{"compound": "bare monoclinic HfO2(001)", "system": "surface Hf atom (bonded to 6 O and H; 1.2 Å below the adsorbate-free surface's top heavy atom) beside intact adsorbed SiH4, coverage 0.95 per nm²", "method": "HSE06 ΔSCF on r²SCAN+rVV10 geometries", "remark": "its lab check passed, but had no case like this; the surface is metastable, as it has a lower form; its calibration, in a metal, may not carry over; at best metastable, as a reacted form is lower; a bond of the surface opens; less sure for a transition metal in a compound", "core-level Hf 4f7/2 binding energy (from the vacuum level of the adsorbate-free surface, calibrated to one measured line) [eV]": 22.17}